Simulation summary

According to LAK on r²SCAN geometries, a Ga atom (bonded to 4 O; 3.18 Å from the defect) at an O vacancy holding one H (charge -1; as H on metal; the missing O was bonded to 1 In and 2 Ga; nearest metals Ga at 1.4 Å, Ga at 1.6 Å, In at 2.4 Å, Ga at 2.9 Å and Ga at 3.4 Å) in In-Ga-O in the amorphous phase (In:Ga at. ratio 1:5) (remark: such values missed their lab check; a learned potential made the glass; metals trap two of the electrons, and in HSE06 such forms are almost never as stable as charge +1) has a quadrupole coupling C_Q of ⁷¹Ga of -22.1 MHz. According to HSE06 on r²SCAN geometries, a Ga atom (with a share of the trapped electrons; neighbours O at 1.88, 1.91 and 1.96 Å; nearest metal Zn at 2.36 Å; 3.47 Å from the defect) at interstitial H (charge -1; as a hydroxyl; nearest metals Zn at 2.2 Å, Ga at 2.6 Å, Ga at 2.7 Å, Ga at 2.8 Å and Ga at 2.9 Å) in amorphous Ga-Zn oxide (Ga:Zn = 5:1) (remark: such values missed their lab check; a learned potential made the glass; metals trap two of the electrons; includes a lasting rearrangement of the glass) has a quadrupole coupling C_Q of ⁷¹Ga of -31.1 MHz and a field-gradient asymmetry η of 0.26. According to HSE06 on r²SCAN geometries, a Ga atom (bonded to 4 O at 1.81 to 1.91 Å) in Ga-Zn-O in the amorphous phase (Ga:Zn at. ratio 2:1) (defect-free, quenched sample 8) (remark: such values missed their lab check; a learned potential made the glass) has a quadrupole coupling C_Q of ⁷¹Ga of 19.3 MHz. At the HSE06 on r²SCAN geometries level, a Ga atom (neighbours O at 1.82, 1.85, 1.85 and 1.91 Å; nearest metal Ga at 2.87 Å; 2.93 Å from the defect) at an O vacancy (charge +2; the missing O was bonded to 2 Ga; nearest metals Ga at 2.5 Å, Ga at 2.9 Å, Ga at 3.2 Å, Ga at 3.4 Å and Ga at 3.6 Å) in Ga2O3 with an amorphous structure (remark: such values missed their lab check; a learned potential made the glass; includes a lasting rearrangement of the glass) shows a quadrupole coupling C_Q of ⁷¹Ga of 27.3 MHz and a field-gradient asymmetry η of 0.77.